Simulation summary

Q: What does r²SCAN+rVV10 give for LiHgPaCl$_6$ (P-31c)?
A: The average volume of lithium atoms by Bader partitioning is 3.6 Å^3, the average volume of mercury atoms by Bader partitioning is 44.8 Å^3, the average volume of protactinium atoms by Bader partitioning is 17.6 Å^3 and the average volume of chlorine atoms by Bader partitioning is 32.3 Å^3.

Q: What does HSE06 hybrid DFT give for SrCa$_7$Mn$_8$O$_{23}$ (Pm)?
A: The magnitude of the largest Mn magnetic moment within atomic spheres is 2.94 μ_B.

Q: What does r²SCAN+rVV10 give for AgAuBi$_6$ (R-3)?
A: The average volume of silver atoms by Bader partitioning is 22.6 Å^3, the average volume of gold atoms by Bader partitioning is 25.7 Å^3 and the average volume of bismuth atoms by Bader partitioning is 30.0 Å^3.

Task: estimate the r²SCAN+rVV10 result for K$_3$PbS$_3$ (C2/m).
Answer: volume per atom 31.3 Å³ per atom

Task: estimate the r2SCAN meta-GGA result for V$_3$WCr$_4$ (P4/mmm).
Answer: normalized volume derivative of the magnetic moment, (V/M)(dM/dV) 5.87 and bulk modulus B 170 GPa

Task: estimate the r2SCAN meta-GGA result for TaSn (P213).
Answer: per-atom electron population of the occupied Ta(5d) states 4.1, normalized first moment of the occupied Ta 5d projected density of states about E$_F$ -2.11 eV, per-atom electron population of the occupied Sn(5s) states 1.3, normalized first moment of the occupied Sn 5s projected density of states about E$_F$ -7.96 eV, per-atom electron population of the occupied Sn(5p) states 2.8 and normalized first moment of the occupied Sn 5p projected density of states about E$_F$ -3.40 eV

Task: estimate the r²SCAN+U result for AgCu$_3$Mn$_4$O$_{12}$ (Im-3).
Answer: shear modulus μ 99.0 GPa, E-modulus 256 GPa, Poisson's ratio σ 0.29, ρ 6.30 g/cc, bulk modulus B 208 GPa and universal anisotropy index A^U 0.00

Task: estimate the r²SCAN+rVV10 result for Cs$_2$SiTeSeS (C2/m).
Answer: EFG V$_{zz}$ (Si) -2.76 ×10²¹ V/m², EFG asymmetry (Si) 0.86, EFG V$_{zz}$ (Te) 53.3 ×10²¹ V/m², EFG asymmetry (Te) 0.05, EFG V$_{zz}$ (Se) 29.1 ×10²¹ V/m² and EFG asymmetry (Se) 0.19

Task: estimate the r2SCAN meta-GGA result for ErIrSn (P-62m).
Answer: maximum ρλ over the transport axes 25.5 ×10⁻¹⁶ Ω m²

Task: estimate the r²SCAN+rVV10 result for La$_6$SbSe$_3$S$_2$ (C2/m).
Answer: imaginary part of the dielectric constant due to interband transitions at 0.5 eV 46, imaginary part of the dielectric constant due to interband transitions at 0.75 eV 13, imaginary part of the dielectric constant due to interband transitions at 1 eV 5.2, imaginary part of the dielectric constant due to interband transitions at 1.25 eV 3.1, imaginary part of the dielectric constant due to interband transitions at 1.5 eV 2.3 and imaginary part of the dielectric constant due to interband transitions at 2 eV 2.6

Q: What does r2SCAN meta-GGA give for Ca3YB24 (Cmmm)?
A: The intraband plasma frequency is 3.09 eV, the square root of the mean-square Fermi velocity is 8.41 ×10⁵ m/s, the ρλ is 43.5 ×10⁻¹⁶ Ω m², the lowest free-carrier plasma energy is 2.31 eV, the largest principal value of ω$_p$ is 3.42 eV and the ρ × λ (best axis) is 35.4 ×10⁻¹⁶ Ω m².

Q: What does r²SCAN+rVV10 give for Rb$_2$NaYCl$_6$ (P2$_1$/c)?
A: The EFG V$_{zz}$ (Rb) is 1.51 ×10²¹ V/m², the EFG asymmetry (Rb) is 0.76, the magnitude of the Rb quadrupole coupling constant is 4.89 MHz, the highest Rb NQR frequency is 2.67 MHz, the EFG V$_{zz}$ (Na) is -0.076 ×10²¹ V/m² and the EFG asymmetry (Na) is 0.40.

Task: estimate the r²SCAN+rVV10 result for Cs$_2$CaThS$_4$ (P2/m).
Answer: DOS effective mass m$_d$* of the conduction band 0.74 m_e, effective conduction band density of states (300 K) 1.6e+19 cm^-3, energy distance from the lowest conduction band to the next 1.05 eV, m$_h$* 1.2 m_e, hole density-of-states effective mass 1.2 m_e and effective density of states in the valence band at 300 K 3.2e+19 cm^-3

Task: estimate the r2SCAN meta-GGA result for In$_4$GaSn$_4$ (P2/m).
Answer: intraband plasma frequency 7.40 eV, square root of the mean-square Fermi velocity 10.3 ×10⁵ m/s, ρλ 10.1 ×10⁻¹⁶ Ω m², lowest free-carrier plasma energy 7.24 eV, largest principal value of ω$_p$ 7.66 eV and ρ × λ (best axis) 9.05 ×10⁻¹⁶ Ω m²

Task: estimate the r2SCAN meta-GGA result for Zr2IrGe2 (P4/mbm).
Answer: real part of the relative permittivity at 633 nm 11 and imaginary relative permittivity (2nk) at 633 nm 20

Task: estimate the r²SCAN+rVV10 result for Na$_2$BiInCl$_6$ (R3).
Answer: magnitude of the In quadrupole coupling constant 28.4 MHz and highest In NQR frequency 4.73 MHz